First-principles data

A neutral Zn-on-Mg antisite in MgCd2ZnS4 in R3m (32-atom cell) was studied in DFT-r2SCAN, where its average outward movement of the atoms coordinating the defect site equals -0.075 Å and its maximum displacement of a host atom from its unrelaxed position equals 0.091 Å. Within DFT-r2SCAN, a neutral Ta vacancy in barium iron tantalate in Fm-3m, No. 225 (40-atom cell) (remark: not the ground state) is found to have an average outward movement of the atoms coordinating the defect site of 0.310 Å and a maximum displacement of a host atom from its unrelaxed position of 0.310 Å. A neutral Cu-on-Ir antisite in IrCoCuSi in F-43m (32-atom cell) was studied in DFT-PBEsol, where its average outward movement of the atoms coordinating the defect site equals -0.042 Å and its maximum displacement of a host atom from its unrelaxed position equals 0.118 Å. Within r²SCAN+D3(BJ), a neutral Se vacancy (site 3 of 3) in Hf2TaS3Se3 in P3m1, No. 156 (36-atom cell) is found to have an average outward movement of the atoms coordinating the defect site of -0.011 Å and a maximum displacement of a host atom from its unrelaxed position of 0.032 Å. A neutral Ni vacancy (next to 8 Ni and 4 Sb) in CoNi6Sb in P4/mmm, No. 123 (32-atom cell) was studied in DFT-PBEsol, where its average outward movement of the atoms coordinating the defect site equals -0.023 Å and its maximum displacement of a host atom from its unrelaxed position equals 0.075 Å. A neutral U vacancy in UIrSi3 in I4mm (25-atom cell) was studied in DFT-PBEsol, where its average outward movement of the atoms coordinating the defect site equals -0.019 Å and its maximum displacement of a host atom from its unrelaxed position equals 0.083 Å. A neutral Zn vacancy in CaZnSn in F-43m (24-atom cell) was studied in DFT-r2SCAN, where its average outward movement of the atoms coordinating the defect site equals -0.110 Å and its maximum displacement of a host atom from its unrelaxed position equals 0.356 Å. A neutral As vacancy in Al2PAs in R-3m, No. 166 (32-atom cell) was studied in DFT-r2SCAN, where its average outward movement of the atoms coordinating the defect site equals 0.157 Å and its maximum displacement of a host atom from its unrelaxed position equals 0.179 Å. A neutral Nb-on-Cr antisite in Nb2Cr3Al in R-3m, No. 166 (24-atom cell) was studied in DFT-r2SCAN, where its average outward movement of the atoms coordinating the defect site equals 0.073 Å and its maximum displacement of a host atom from its unrelaxed position equals 0.083 Å. Within DFT-PBEsol, a neutral Ta vacancy in TaNbO5 in Pm, No. 6 (28-atom cell) is found to have an average outward movement of the atoms coordinating the defect site of 0.122 Å and a maximum displacement of a host atom from its unrelaxed position of 0.581 Å. Within DFT-r2SCAN, a neutral Cd vacancy in K2CdSn in Cmcm, No. 63 (32-atom cell) (remark: doubtful: the cell, or its vacuum, may be too small for this result) is found to have an average outward movement of the atoms coordinating the defect site of 0.304 Å and a maximum displacement of a host atom from its unrelaxed position of 0.304 Å. Within DFT-HSE06, a neutral O vacancy (site 1 of 5) in Ba2NiTe4O10Cl2 in P-1, No. 2 (38-atom cell) is found to have an average outward movement of the atoms coordinating the defect site of -0.263 Å and a maximum displacement of a host atom from its unrelaxed position of 0.389 Å. Within DFT-r2SCAN, a neutral Na vacancy in NaAlSi in P4/nmm, No. 129 (24-atom cell) is found to have an average outward movement of the atoms coordinating the defect site of -0.047 Å and a maximum displacement of a host atom from its unrelaxed position of 0.112 Å. A neutral As-on-P antisite in La8As3P3N in R-3m (30-atom cell) was studied in DFT-r2SCAN, where its average outward movement of the atoms coordinating the defect site equals 0.032 Å and its maximum displacement of a host atom from its unrelaxed position equals 0.032 Å. A neutral Nb vacancy in NbIrNi4 in F-43m, No. 216 (24-atom cell) was studied in DFT-r2SCAN, where its average outward movement of the atoms coordinating the defect site equals 0.002 Å and its maximum displacement of a host atom from its unrelaxed position equals 0.035 Å. Within DFT-r2SCAN, a neutral O vacancy (next to 1 Cd, 3 Na and 2 Sn) in Na2CdSnO4 in P2/m (32-atom cell) is found to have an average outward movement of the atoms coordinating the defect site of 0.033 Å and a maximum displacement of a host atom from its unrelaxed position of 0.141 Å.